First-principles data

PET-OMat-S (machine-learned potential) run on Ag2 Al1 Ba1 in No. 166 finished: average volume per atom = 27.4 Å³ per atom
GGA-PBEsol run on ZrMoO5 in Pm finished: harmonic average of the effective mass of holes over crystal directions = 1.820 m_0